DFT results

When the (100) surface of MgZn2S3 (space group Cmc21) (5.8 Å film) is calculated with GW (G0W0 from PBE), the calculated E_g is 5.26 eV. We ran r2SCAN on Lu(Sc) (14-fold site) in Sc4O (space group C2/c, No. 15) (1 out of 24) and found that its density of states within about 0.4 eV of the Fermi energy is 1.328 states/eV per atom. We ran SevenNet-l3i5 (machine-learned potential) on neutral C(i) in Ta3Nb2TiC6 (space group P1, No. 1) (pure-element reservoirs, 24-atom supercell) and found that its defect formation enthalpy ΔH_f is 4.56 eV. When the (010) face of TaPt2 (space group Immm, No. 71) (9.8 Å thick) is calculated with PBEsol, the surface formation energy is 3.22 J m-2.